| formula | case | functional | remark | ΔBE(F 1s) relative to the site-averaged value for F bonded to S in gas-phase SF4 [eV] | initial-state part of the F 1s shift (relative to F bonded to S in gaseous SF4, the mean over its unlike such atoms) [eV] | final-state (screening) part of the F 1s shift (relative to F bonded to S in gaseous SF4, the mean over its unlike such atoms) [eV] |
|---|---|---|---|---|---|---|
| a-Al2O3 with OH coverage of 7.2 nm⁻² | F atom (in HF, which has no bond to the surface; bonded to H; donating an H bond to O) of reacted SF4 (split into F2OS (with O from the slab, with no bond to the surface), HF (with H from the slab, with no bond to the surface) and F (on Al)), adsorbate coverage of 0.90 per nm² | r2SCAN ΔSCF on r2SCAN+rVV10 geometries | not checked against measurements; one small patch, and a learned potential made the glass; the surface is metastable, as it has a lower form; other products may be lower | -3.24 | -2.88 | -0.36 |